AlAsIn5P5 (space group R3) by hybrid DFT (HSE06) → formation energy -0.38 eV/atom